DFT results

B35 FeGe, +3% biaxial strain in the (10-10) plane, other dimensions held / MACE-MPA-0 (machine-learned potential) / lowest optical phonon at the zone centre (negative if imaginary) 97.67 cm⁻¹